{"compound": "Bi₂F₁₂Zn", "space_group": "P1̄", "method": "r2SCAN+D3(BJ)", "ΔH_f [eV per atom]": -2.11}